Calculated properties

formula	functional	Mo-Cl distance (reacting bond in the first reactant) [Å]	Mo-Cl Mayer bond order (reacting bond in the first reactant)	Hirshfeld charge on the Mo in the first reactant [e]	H-P distance (reacting bond in the second reactant) [Å]	H-P Mayer bond order (reacting bond in the second reactant)
gas-phase proton-transfer reaction MoO2Cl2 + PH3 → MoO2(PH2)Cl + HCl	ωB97X-D3(BJ)	2.24	1.00	0.89	1.42	0.98